[SevenNet-0 (machine-learned potential)] Mg2Cd3SeTe4 [I4mm]: energy of formation = -0.5 eV per atom
[DFT-r2SCAN] SrPbSn2O6 [P42/mcm]: energy of formation = -2.1 eV per atom
[DFT-r2SCAN] rhombohedral ordered Cd0.75Hg0.25S0.5Se0.5 [R-3m] (remark: doubtful: it includes the strain energy of another functional's geometry): energy of formation = -0.5 eV per atom
[RPA@r2SCAN] Nb3Rh [Pm-3n] (remark: doubtful: it includes the strain energy of another functional's geometry): energy of formation = -0.3 eV per atom
[DFT-r2SCAN] LaNaSeSO8 [P3m1]: energy of formation = -2.0 eV per atom
[r2SCAN+rVV10] TiSn2S3Se3 [R3]: energy of formation = -0.8 eV per atom
[DFT (LDA)] monoclinic Ga2Y3SiGe [Cm] (remark: doubtful: it includes the strain energy of another functional's geometry): energy of formation = -0.8 eV per atom
[DFT-PBEsol] orthorhombic vanadium monocarbide (VC) [Cmcm]: energy of formation = -0.1 eV per atom [expt.: VC (NaCl type, Fm-3m): formation enthalpy -102 kJ/mol (298 K)]